First-principles data

ferroelectric o-phase (Pca21) Hf$_{0.5}$Zr$_{0.5}$O$_{2}$ (001) layer between two grounded W-terminated WN (0001) contacts, 8-cation-plane slab with ordered cations, WN in the NiAs structure epitaxially strained to the slab, atomically abrupt contacts, no domain walls, zero of polarization at cubic fluorite
functional: PBEsol on r2SCAN+rVV10 geometries
remark: not checked against measurements; the electrode is strained by up to 7.2%
electric field across the film thickness (negative when opposing the polarisation): -0.3 MV/cm

InGaZnO$_{4}$ (amorphous, quench rate = 270 K/ps), Zn atom (bonded to 4 O; 3.94 Å from the defect) at an O vacancy holding one H (charge -1; as H on metal; the missing O was bonded to 2 In and 2 Zn; nearest metals Zn at 1.9 Å, In at 2.0 Å, In at 2.5 Å, Zn at 2.8 Å and In at 3.5 Å)
functional: DFT-r2SCAN
remark: not checked against measurements; a learned potential made the glass; metals trap two of the electrons, and in HSE06 such forms are almost never as stable as charge +1; includes a lasting rearrangement of the glass; without the cell's charged background, about 0.2 eV higher per unit of positive charge; with the core hole its sign may differ
initial-state Zn 1s core-level binding energy shift relative to the Zn average in the defect-free film: -0.16 eV
initial-state chemical shift of the Zn 1s XPS binding energy from the same atom's defect-free value: -0.16 eV

S at a subsurface interstitial site of Si-terminated C54-TiSi$_{2}$(111), axes a < b < c, 1.5 S atoms/nm², most stable site up to 2.15 Å deep
functional: rev-vdW-DF2
remark: this method missed its lab check on pure metals; the clean surface is partly reconstructed; a host atom moved far off its site; metastable, as a structure with a displaced host atom lies lower
energy of absorption of sulfur with respect to gaseous H$_{2}$S minus H$_{2}$ (negative when exothermic): 1.64 eV
E − E(S on surface): 3.05 eV

Al$_{9}$Co$_{2}$ (#14)
functional: rev-vdW-DF2
enthalpy of formation at 298 K (harmonic approximation): -0.333 eV per atom

gas-phase dissociation WOF4(OMe2)⁺ (in loosely held pieces) → WOF4 + Me2O⁺
functional: ωB97M-V//ωB97X-D3(BJ)
remark: not checked against measurements
dissociation energy at 0 K: 0.25 eV

[TiO(C$_{2}$H$_{4}$O$_{2}$)(H$_{2}$O)$_{4}$]²⁺(aq), distorted octahedral, singlet, ligand bound by 1 carboxyl O, protonated at carboxyl O; ligand, in any protonation state: acetate
functional: ωB97M-V/SMD//B3LYP-D4 with no outer waters
IAO charge on Ti: 1.46 e
intrinsic atomic orbital charge on the acetate ligand: 0.16 e
mean IAO charge of the aqua ligands: 0.23 e
IAO charge q(O) of the oxo group: -0.53 e
IAO partial charge of the most positively charged hydrogen atom: 0.460 e

adsorbate-free Si(100) with buckled Si-Si dimers in a p(2×2) arrangement, surface Si atom (bonded to 3 Si, and to Mo of the adsorbate; 0.3 Å below the adsorbate-free surface's top heavy atom) beside the adsorbed product of the step MoO2Cl2 → MoO2Cl* + Cl*, coverage = 0.85/nm2
functional: PBEsol ΔSCF on r2SCAN+rVV10 geometries
remark: its lab check passed, but had no case like this; the product may have lower forms; less sure, as electrons probably drifted into a level that the hole pulls down
Si 2p3/2 XPS binding energy referred to the vacuum level of the surface before adsorption and calibrated to a single measured peak: 104.44 eV
ΔE$_{B}$(Si 2p3/2) relative to the substrate line: 0.10 eV

CoSi (#198), substitutional Pd on the Co site (Pd$_{Co}$)
functional: PBEsol + defect scattering theory
remark: not checked against measurements; only the initial slope, as a whole at.% may add far less; may not be converged with the cell's size
residual resistivity increase per at.% of defects, dilute limit: 54.2 μΩ cm per at.%

gaseous W(PF3)2⁺, quartet, cation of: bis(trifluorophosphine)tungsten
functional: ωB97X-D3(BJ)
remark: a ground state's spin is unsure
Hirshfeld charge on W: 0.53 e
Hirshfeld charge on each trifluorophosphine ligand: 0.24 e
Hirshfeld spin on W: 2.70
Hirshfeld spin population on each trifluorophosphine ligand: 0.15

monoclinic HfO$_{2}$ (#14), Co interstitial (Co$_{i}$), lowest-energy configuration for each charge state
functional: DFT-r2SCAN
remark: not checked against measurements
V$_{rel}$ (q = +3, E$_{F}$ = VBM): 6.6 Å³
ΔV$_{rel}$ (q = +3, E$_{F}$ = E$_{C}$): 9.2 Å³

aqueous [In(OH)(H2O)5]²⁺, octahedral, singlet
functional: ωB97M-V/SMD//B3LYP-D4 with no outer waters
Wiberg bond order of the In–hydroxide bond: 0.62
smallest In–O(water) Wiberg bond index (WBI): 0.29
highest Wiberg bond index (WBI) between In and a coordinated water molecule: 0.30

β-Si$_{3}$N$_{4}$(0001) terminated with 6.0 NH$_{2}$ and 6.0 NH groups per nm², reaction N-H* + WCl5 → N-WCl4* + HCl (first ligand exchange), 1.50 nm² slab cell
functional: HSE06-D3(BJ)//r2SCAN+rVV10 with a ωB97M-V cluster correction
remark: r2SCAN+rVV10 missed its lab check on barriers; a lower path may exist
activation barrier from an intermediate: 0.57 eV
relative energy of the transition state (zero = separated reactants): -1.21 eV
reverse activation barrier with an intermediate as starting state: 0.49 eV

gas-phase EI fragmentation pathway TaF$_{2}$(NH$_{2}$) + e⁻ → TaF(NH$_{2}$) + F⁺ + 2e⁻
functional: PBE0-D3(BJ)//ωB97X-D3(BJ)
remark: not checked against measurements; a ground state's spin is unsure
thermochemical threshold E$_{th}$(0 K): 23.86 eV

the gas-phase reaction TiF4 + SiH4 → TiHF3 + SiH3F
functional: transition-state theory on ωB97M(2)//PBE0-D3(BJ)
remark: not checked against measurements
common logarithm of the pseudo-unimolecular rate constant in s⁻¹ at 200 °C with the co-reactant at 100 Pa: -8.8
common logarithm of the pseudo-unimolecular rate constant in s⁻¹ at 300 °C with the co-reactant at 100 Pa: -6.6
common logarithm of the pseudo-unimolecular rate constant in s⁻¹ at 400 °C with the co-reactant at 100 Pa: -5.1

polar dissociation of an isolated C$_{3}$H$_{6}$ molecule to CH$_{3}$CCH$_{2}$⁺ and H⁻ by electron impact, parent molecule: propene
functional: r2SCAN-D4//ωB97X-D3(BJ)
remark: not checked against measurements
thermochemical threshold E$_{th}$(0 K): 11.16 eV

gaseous SbHF⁺, singlet, cation of: fluorohydridoantimony
functional: ωB97X-D3(BJ)
Sb–H distance: 1.707 Å
Sb–F distance: 1.850 Å
θ(F–Sb–H): 93 °

gaseous S(O)H, name: hydridooxosulfur
functional: CCSD(T)//ωB97X-D3(BJ)
adiabatic electron affinity EA_ad: 1.26 eV

the reaction SiH4* → SiH3* + H* on Mo(110) precovered with 3.6 Br per nm², 1.12 nm² cell
functional: RPBE//rev-vdW-DF2
remark: not checked against measurements; an adsorbed state may be short-lived; it may split as it lands
energy of reaction with all species adsorbed separately: -0.49 eV

diamond (C), Mg interstitial (Mg$_{i}$), neutral, defect concentration 1 × 10²⁰ cm⁻³
functional: HSE06 (partly with r2SCAN force constants) + T-matrix and Boltzmann transport
remark: the same calculation in r2SCAN missed its lab check; from a small supercell, whose images affect the defect strongly
lattice thermal conductivity at 300 K with defect scattering from force-constant changes only (defect mass neglected): 664 W/mK

one W atom on free-standing monolayer 1H-MoS2 with three empty S columns about one ring
functional: HSE06+rVV10 on r2SCAN+rVV10 geometries
remark: the same calculation in r2SCAN+rVV10 missed its lab check; may not be converged
energy at the top of the pass-through barrier, relative to the atom far from the sheet: -4.77 eV
saddle-point energy for permeation through the sheet, relative to an adatom on the pristine sheet: -2.93 eV

polar o-HfO$_{2}$ with 12.5% of the cations replaced by Sc and 3.12% of the O sites left vacant as compensation, (001) layer biaxially strained by +2%, one Hf$_{28}$Sc$_{4}$O$_{62}$ quasirandom cell, no configurational averaging
functional: r2SCAN+rVV10
remark: not checked against measurements
a-axis lattice constant: 5.309 Å
cell length b: 5.130 Å
c lattice parameter: 4.998 Å

Si-terminated ZrSi$_{2}$(021) slab with C substituted at one Si site 5.3 Å below the surface, axes c < a < b
functional: rev-vdW-DF2
remark: this method missed its lab check on pure metals
energy cost of replacing one silicon atom by carbon, relative to gaseous CH$_{4}$ less 2 H$_{2}$ and to solid silicon: 4.27 eV

OH-terminated hexagonal La$_{2}$O$_{3}$(0001) at a coverage of 10.0 OH nm⁻², reaction O-H* + SiMe3(NMe2) → O-SiMe3* + HNMe2 (SiMe3(NMe2) = (dimethylamino)trimethylsilane), 1.20 nm² supercell, gas pressure 10 Pa
functional: transition-state theory on HSE06-D3(BJ)//r2SCAN+rVV10
remark: not checked against measurements; the slab has a lower form; the surface has many forms, and lower ones may exist
Arrhenius activation energy for product desorption into the gas phase at 250 °C: 0.61 eV
log10(k$_{des}$/s⁻¹) of the gaseous product at 250 °C: 10.4

first intermediate in the aqueous cleavage of the Si-N bond of Si(NHSiH3)(OSiH3)(OH)-NHSiH3 (a cluster model of silicon oxynitride) by OH⁻, 3 further explicit waters, etchant at 1 mol/L, associative path; at this point: adduct
functional: ωB97M-V/SMD//B3LYP-D4
bond order (Wiberg) of the Si–N linkage to the departing fragment: 0.68
IAO charge on the central Si atom: 1.76 e
leaving N atom charge (IAO): -1.16 e